Sc4Sn3(3 1 0) slab in No. 220
functional: DFT-PBEsol
surface energy per unit area: 1.3 J m⁻²

Pr3Cu4Si4(0 0 1) slab in No. 71
functional: DFT-r2SCAN
surface energy per unit area: 1.4 J m⁻²

LaPt5Ge2 in I4/mmm, (001) surface
functional: DFT-r2SCAN
surface energy per unit area: 0.1 J m⁻²

LaAl3Ge3(10-11) slab in No. 148
functional: DFT-r2SCAN
surface energy per unit area: 0.8 J m⁻²